{"compound": "amorphous InGaZnO4 (cooled at 270 K/ps)", "system": "In atom (bonded to 6 O at 2.06 to 2.38 Å), defect-free, quenched sample 1", "method": "HSE06 on r2SCAN geometries", "remark": "such values missed their lab check, which had only other elements; a learned potential made the glass", "¹¹⁵In NQCC (C_Q) [MHz]": -199}